Calculated properties

| Crystal | Space group | Theory | Average nearest-neighbor distance at the 4-coordinate B site [angstrom] |
|---|---|---|---|
| monoclinic InBPSb | P2_1/m | GGA-PBEsol | 2.289 |
| In2BAlSb4 | Pm | r²SCAN | 2.452 |